Within HSE06+D3, a sheet of TiSn3S8 [P2/m] (1 layer) is found to have an average nearest-neighbor distance of 2.504 Å, a thickness d from the bottommost to the topmost atom of 2.934 Å, an a of 3.584 Å and a unit-cell parameter b of 12.52 Å. Within r2SCAN, an Ag_Mg center (6-fold site) in orthorhombic CaMg₄Rh [Pmma] (substituted fraction x = 1/16) is found to have a ΔE_sub of 0.1 eV. orthorhombic CdSiAsP [I2₁2₁2₁] was studied in HSE06 (remark: doubtful: it includes the strain energy of another functional's geometry), where its CdSiP₂–CdSiAs₂ mixing energy (I4̄2d endmembers as reference) equals 6.831 meV/atom. Within r2SCAN, a Na_Sn⁰ center (6-fold site) in rhombohedral KNaSn₂Cl₆ [R3] (periodic cell with 30 atoms) is found to have a total spin magnetic moment of the cell of 1 Bohr magnetons and a highest spin moment of any atom of 0.289 Bohr magnetons. Within HSEsol, a V_Au⁰ center in hexagonal AuCu₃ [P6₃/mmc] (periodic cell with 24 atoms) is found to have an electronic density of states near the Fermi level (within about 0.4 eV) of 0.247 states/eV per atom. Within r2SCAN, a V_Ge⁰ center (site 2 of 2) in monoclinic SnGe₂Si₃N₈ [Pm] (periodic cell with 28 atoms) (remark: doubtful) is found to have a highest spin moment of any atom of 0.946 Bohr magnetons. Within r2SCAN+SOC, a Si_Ge⁰ center (site 1 of 4) in trigonal Sn₇Ge₄Si [P3m1] (periodic cell with 36 atoms) is found to have an electronic density of states near the Fermi level (within about 0.4 eV) of 0.099 states/eV per atom. A Lu_Te center (3-fold site) in β-As₂Te₃ (substituted fraction x = 1/21) was studied in HSE06+D3(BJ) (remark: doubtful: it includes the strain energy of another functional's geometry), where its ΔE_sub equals -1.7 eV. The (112̄0) surface plane of rhombohedral Sn₃P₄ [R3̄m] (6.1 Å slab) was studied in AM05 (remark: doubtful: it includes the strain energy of another functional's geometry), where its surface energy γ equals 0.5 J/m2. A Pb_La center in orthorhombic La₂NiO₄ [Cmce] (doped with 12.5% lead) was studied in PBEsol, where its electronic density of states near the Fermi level (within about 0.4 eV) equals 0.223 states/eV per atom and its spin polarisation in the vicinity of the Fermi level equals -30.21 %. A S_O center in cubic RaSrNiWO₆ [F4̄3m] (substituted fraction x = 1/24) was studied in r2SCAN (remark: not the ground state), where its total spin magnetic moment of the cell equals 8 Bohr magnetons and its highest spin moment of any atom equals 1.714 Bohr magnetons. Within r2SCAN+D3(BJ), a sheet of AgNCO [P21/m] (2 layers) is found to have an electron effective mass of 1.28 m_e. An Oᵢ⁰ center in tetragonal Y₃Pt₁₂Sn [P4/mmm] (periodic cell with 32 atoms) was studied in r2SCAN, where its electronic density of states near the Fermi level (within about 0.4 eV) equals 0.528 states/eV per atom. orthorhombic Zr₆MnZn₅ [Immm] was studied in r2SCAN, where its formation energy per atom equals -0.3 eV atom⁻¹. Within r2SCAN+rVV10, the (010) surface plane of monoclinic Y₂CrMoCSi₂ [Cm] (3.7 Å slab) is found to have an electronic density of states near the Fermi level (within about 0.2 eV) of 0.524 states/eV per atom. Within WC, monoclinic Ag₂Al₂Se₃S [C2] (remark: doubtful) is found to have an orientationally averaged effective hole mass (harmonic average) of 0.465 m_e. Within MS-PBEl, MgCd7Si4 [P-43m] (remark: doubtful) is found to have a real refractive index (589 nm) of 4.300, an Im(ñ) at 589 nm of 3.521 and a real refractive index (193 nm) of 0.487. Within LDA, the (101̄0) surface plane of hexagonal CsH [P6₃/mmc] (14.9 Å slab) is found to have an electron affinity χ of 0.7 eV. Within PBEsol, a Li_Pb center (site 1 of 2) in monoclinic PbCdSe₂ [C2/m] (substituted fraction x = 1/12) is found to have a computed largest spacing between adjacent energy levels near the Fermi level of 0.285 eV and a computed ε(lowest unoccupied) − ε(highest occupied) of 0.000 eV. Within HSEsol, Ge substituting for In in SrAu2In [R-3m] (1 in 8) is found to have an electronic density of states near the Fermi level (within about 0.4 eV) of 0.386 states/eV per atom. A neutral Ni vacancy in NiMn2O4 [Imma] (28-atom cell) was studied in r2SCAN, where its total spin magnetic moment of the cell equals 0.000 Bohr magnetons and its highest spin moment of any atom equals 4.190 Bohr magnetons. A Bi_Ge center (site 1 of 3) in BaSi2-type BaGe₂ (substituted fraction x = 1/32) was studied in SG4 (remark: doubtful: it includes the strain energy of another functional's geometry), where its ΔE_sub equals 0.4 eV. Within OFR2, a Si_As center in hexagonal Ti₄N₂AsSb [P6̄m2] (substituted fraction x = 1/4) is found to have an electronic density of states near the Fermi level (within about 0.4 eV) of 0.542 states/eV per atom. Within PET-MAD-S 1.6 (machine-learned potential), a Bi_Sn center (site 3 of 3) in monoclinic SnSi₃ [Pm] (substituted fraction x = 1/6) is found to have a ΔE_sub of 0.7 eV. A V_Pt⁰ center (site 1 of 4) in tetragonal Mn₂Pt₉Pd [P4/mmm] (periodic cell with 48 atoms) was studied in PBEsol (remark: doubtful), where its total spin magnetic moment of the cell equals 34.49 Bohr magnetons. Within PET-OMat-S (machine-learned potential), YCu2As2 [P-3m1] is found to have a formation energy per atom of -0.6 eV atom⁻¹. A sheet of TaPtSe3Te [Cm] (1 layer) was studied in rev-vdW-DF2 (remark: doubtful: it includes the strain energy of another functional's geometry), where its formation energy per atom equals -0.4 eV atom⁻¹. The (100) surface plane of monoclinic Co₂Pt₂Cu₃ [C2/m] (10.2 Å slab) was studied in PBEsol+DMFT, where its max. long-lived d moment (PM state) equals 1.749 Bohr magnetons and its largest unscreened (instantaneous) d-shell local moment equals 1.913 Bohr magnetons. Within r2SCAN, an As_O center (site 1 of 4) in monoclinic CuZnP₂O₇ [C2] (substituted fraction x = 1/28) is found to have an a of 7.167 Å, a unit-cell parameter b of 8.231 Å, a c lattice constant of 4.543 Å, an avg. dopant–NN distance (2 neighbors) of 2.283 Å and a lattice volume change on a per-atom basis of 6.186 %. Within SOGGA, a Si_C center (site 3 of 3) in rhombohedral TaNbW₂C₃ [R3m] (substituted fraction x = 1/12) (remark: doubtful: it includes the strain energy of another functional's geometry) is found to have a ΔE_sub of 2.9 eV. Within LDA, tetragonal Mg₂In₉Ga [P4/mmm] is found to have an electronic density of states near the Fermi level (within about 0.4 eV) of 0.427 states/eV per atom. The (110) surface plane of orthorhombic Ba₄P₂O [Cmce] (16.2 Å slab) was studied in HSE06, where its average nearest-neighbor distance equals 2.810 Å, its distance between the top and bottom atomic planes of the slab equals 15.70 Å and its smallest interatomic separation equals 2.525 Å.